SrMg5Bi4 in P-3m1, conduction electrons / HSE06 with spin–orbit coupling / Seebeck coefficient S at T = 600 K and doping concentration 1e+18 cm⁻³ -88 μV K⁻¹ / Seebeck coefficient S at T = 600 K and doping concentration 1e+19 cm⁻³ -111 μV K⁻¹ / Seebeck coefficient S at T = 600 K and doping concentration 1e+20 cm⁻³ -161 μV K⁻¹ / Seebeck coefficient S at T = 600 K and doping concentration 1e+21 cm⁻³ -36 μV K⁻¹
RbOH in Cmc21, holes / HSE06 with spin–orbit coupling / Seebeck coefficient S at T = 600 K and doping concentration 1e+18 cm⁻³ 776 μV K⁻¹ / Seebeck coefficient S at T = 600 K and doping concentration 1e+19 cm⁻³ 578 μV K⁻¹ / Seebeck coefficient S at T = 600 K and doping concentration 1e+20 cm⁻³ 381 μV K⁻¹ / Seebeck coefficient S at T = 600 K and doping concentration 1e+21 cm⁻³ 202 μV K⁻¹
Sr4Nb2O9 in P6_3/m, conduction electrons / HSE06 with spin–orbit coupling / Seebeck coefficient S at T = 600 K and doping concentration 1e+18 cm⁻³ -703 μV K⁻¹ / Seebeck coefficient S at T = 600 K and doping concentration 1e+19 cm⁻³ -505 μV K⁻¹ / Seebeck coefficient S at T = 600 K and doping concentration 1e+20 cm⁻³ -311 μV K⁻¹ / Seebeck coefficient S at T = 600 K and doping concentration 1e+21 cm⁻³ -136 μV K⁻¹
Ba2CaMgAl2F14 in C2/c, holes / HSE06 with spin–orbit coupling (remark: The holes are so heavy that they may hop rather than move in bands, which the calculation assumes) / Seebeck coefficient S at T = 600 K and doping concentration 1e+18 cm⁻³ 815 μV K⁻¹ / Seebeck coefficient S at T = 600 K and doping concentration 1e+19 cm⁻³ 616 μV K⁻¹ / Seebeck coefficient S at T = 600 K and doping concentration 1e+20 cm⁻³ 418 μV K⁻¹ / Seebeck coefficient S at T = 600 K and doping concentration 1e+21 cm⁻³ 218 μV K⁻¹
Mg4GeSi in P4/mmm, electrons / r2SCAN with spin–orbit coupling (remark: The undoped crystal's own electrons and holes change the coefficient by 10 μV/K or more up to 10¹⁹ per cm³ at 600 K and up to 10¹⁹ at 900 K, and the second set's often at heavier doping and lower temperature too. Those values hang on the gap, and on giving electrons and holes the same relaxation time. r2SCAN usually makes a gap too narrow. HSE06 gives these bands a gap of 0.39 eV) / Seebeck coefficient S at T = 600 K and doping concentration 1e+18 cm⁻³ -92 μV K⁻¹ / Seebeck coefficient S at T = 600 K and doping concentration 1e+19 cm⁻³ -250 μV K⁻¹ / Seebeck coefficient S at T = 600 K and doping concentration 1e+20 cm⁻³ -138 μV K⁻¹
Ba2MgH6 in P-3m1, electrons / r2SCAN with spin–orbit coupling / Seebeck coefficient S at T = 600 K and doping concentration 1e+18 cm⁻³ -601 μV K⁻¹ / Seebeck coefficient S at T = 600 K and doping concentration 1e+19 cm⁻³ -405 μV K⁻¹ / Seebeck coefficient S at T = 600 K and doping concentration 1e+20 cm⁻³ -225 μV K⁻¹ / Seebeck coefficient S at T = 600 K and doping concentration 1e+21 cm⁻³ -100 μV K⁻¹
Ba3SrCa2W2O12 in P1, holes / HSE06 with spin–orbit coupling / Seebeck coefficient S at T = 600 K and doping concentration 1e+18 cm⁻³ 816 μV K⁻¹ / Seebeck coefficient S at T = 600 K and doping concentration 1e+19 cm⁻³ 617 μV K⁻¹ / Seebeck coefficient S at T = 600 K and doping concentration 1e+20 cm⁻³ 419 μV K⁻¹ / Seebeck coefficient S at T = 600 K and doping concentration 1e+21 cm⁻³ 221 μV K⁻¹
rubidium tetrachloroaurate(III) (RbAuCl4) in C2/c, conduction electrons / r2SCAN with spin–orbit coupling (remark: The electrons are so heavy that they may hop rather than move in bands, which the calculation assumes) / Seebeck coefficient S at T = 600 K and doping concentration 1e+18 cm⁻³ -800 μV K⁻¹ / Seebeck coefficient S at T = 600 K and doping concentration 1e+19 cm⁻³ -602 μV K⁻¹ / Seebeck coefficient S at T = 600 K and doping concentration 1e+20 cm⁻³ -403 μV K⁻¹ / Seebeck coefficient S at T = 600 K and doping concentration 1e+21 cm⁻³ -199 μV K⁻¹
K2PdH4 in I4/mmm, conduction electrons / HSE06 with spin–orbit coupling / Seebeck coefficient S at T = 600 K and doping concentration 1e+18 cm⁻³ -563 μV K⁻¹ / Seebeck coefficient S at T = 600 K and doping concentration 1e+19 cm⁻³ -366 μV K⁻¹ / Seebeck coefficient S at T = 600 K and doping concentration 1e+20 cm⁻³ -183 μV K⁻¹ / Seebeck coefficient S at T = 600 K and doping concentration 1e+21 cm⁻³ -84 μV K⁻¹
NaZn4As3 in R-3m, positive charge carriers (holes) / r2SCAN with spin–orbit coupling (remark: The undoped crystal's own electrons and holes change the coefficient by 10 μV/K or more up to 10¹⁹ per cm³ at 600 K and up to 10²⁰ at 900 K, and the second set's often at heavier doping and lower temperature too. Those values, of which some even have their sign reversed, hang on the gap, and on giving electrons and holes the same relaxation time. r2SCAN usually makes a gap too narrow. HSE06 gives these bands a gap of 0.66 eV) / Seebeck coefficient S at T = 600 K and doping concentration 1e+18 cm⁻³ -131 μV K⁻¹ / Seebeck coefficient S at T = 600 K and doping concentration 1e+19 cm⁻³ 214 μV K⁻¹ / Seebeck coefficient S at T = 600 K and doping concentration 1e+20 cm⁻³ 163 μV K⁻¹ / Seebeck coefficient S at T = 600 K and doping concentration 1e+21 cm⁻³ 55 μV K⁻¹
CaSnS2 in P21/m, holes / r2SCAN with spin–orbit coupling (remark: The undoped crystal's own electrons and holes change the coefficient by 10 μV/K or more up to 10¹⁸ per cm³ at 900 K, and the second set's often at heavier doping and lower temperature too. Those values hang on the gap, and on giving electrons and holes the same relaxation time. r2SCAN usually makes a gap too narrow. HSE06 gives these bands a gap of 0.81 eV) / Seebeck coefficient S at T = 600 K and doping concentration 1e+18 cm⁻³ 432 μV K⁻¹ / Seebeck coefficient S at T = 600 K and doping concentration 1e+19 cm⁻³ 237 μV K⁻¹ / Seebeck coefficient S at T = 600 K and doping concentration 1e+20 cm⁻³ 71 μV K⁻¹
ordered Ag2Te0.75Se0.25 in P1, conduction electrons / r2SCAN with spin–orbit coupling (remark: The undoped crystal's own electrons and holes change the coefficient by 10 μV/K or more up to 10¹⁹ per cm³ at 600 K and up to 10¹⁹ at 900 K, and the second set's often at heavier doping and lower temperature too. Those values hang on the gap, and on giving electrons and holes the same relaxation time. r2SCAN usually makes a gap too narrow. HSE06 gives these bands a gap of 0.56 eV) / Seebeck coefficient S at T = 600 K and doping concentration 1e+18 cm⁻³ -188 μV K⁻¹ / Seebeck coefficient S at T = 600 K and doping concentration 1e+19 cm⁻³ -199 μV K⁻¹ / Seebeck coefficient S at T = 600 K and doping concentration 1e+20 cm⁻³ -67 μV K⁻¹
ordered PbZr0.75Ti0.25O3 in Cm, conduction electrons / HSE06 with spin–orbit coupling / Seebeck coefficient S at T = 600 K and doping concentration 1e+18 cm⁻³ -532 μV K⁻¹ / Seebeck coefficient S at T = 600 K and doping concentration 1e+19 cm⁻³ -337 μV K⁻¹ / Seebeck coefficient S at T = 600 K and doping concentration 1e+20 cm⁻³ -168 μV K⁻¹ / Seebeck coefficient S at T = 600 K and doping concentration 1e+21 cm⁻³ -57 μV K⁻¹
TiNb3O6 in R-3, positive charge carriers (holes) / r2SCAN+U with spin–orbit coupling (remark: The undoped crystal's own electrons and holes change the coefficient by 10 μV/K or more up to 10¹⁸ per cm³ at 600 K and up to 10²⁰ at 900 K, and the second set's often at heavier doping and lower temperature too. Those values hang on the gap, and on giving electrons and holes the same relaxation time. HSE06 gives these bands a gap of 1.36 eV) / Seebeck coefficient S at T = 600 K and doping concentration 1e+18 cm⁻³ 509 μV K⁻¹ / Seebeck coefficient S at T = 600 K and doping concentration 1e+19 cm⁻³ 531 μV K⁻¹ / Seebeck coefficient S at T = 600 K and doping concentration 1e+20 cm⁻³ 337 μV K⁻¹ / Seebeck coefficient S at T = 600 K and doping concentration 1e+21 cm⁻³ 140 μV K⁻¹
BaAlH5 in Pna21, holes / r2SCAN with spin–orbit coupling / Seebeck coefficient S at T = 600 K and doping concentration 1e+18 cm⁻³ 613 μV K⁻¹ / Seebeck coefficient S at T = 600 K and doping concentration 1e+19 cm⁻³ 415 μV K⁻¹ / Seebeck coefficient S at T = 600 K and doping concentration 1e+20 cm⁻³ 223 μV K⁻¹ / Seebeck coefficient S at T = 600 K and doping concentration 1e+21 cm⁻³ 71 μV K⁻¹
monoclinic lithium nitridoborate, conduction electrons / HSE06 with spin–orbit coupling / Seebeck coefficient S at T = 600 K and doping concentration 1e+18 cm⁻³ -615 μV K⁻¹ / Seebeck coefficient S at T = 600 K and doping concentration 1e+19 cm⁻³ -417 μV K⁻¹ / Seebeck coefficient S at T = 600 K and doping concentration 1e+20 cm⁻³ -224 μV K⁻¹ / Seebeck coefficient S at T = 600 K and doping concentration 1e+21 cm⁻³ -74 μV K⁻¹